When wurtzite AlN [P63mc] is calculated with GGA-PBEsol, the hole mass (harmonic mean over directions) is 0.641 m_e.

When NiCoFe2B4 [No. 26] (superlattice, 2/2 stacking) is calculated with PET-OMat-S (machine-learned potential), the volume is 7.9 Å³/atom.

We ran r²SCAN on a nanosheet of thallium(I) oxide (Tl2O) (double layer, interlayer rotation 180°, Tl over a subsurface Tl site) and found that its calculated smallest direct gap is 1.120 eV.

We ran GGA-PBEsol on Al3Sn [I4/mmm] and found that its density of states within about 0.4 eV of the Fermi level is 0.437 states/eV per atom.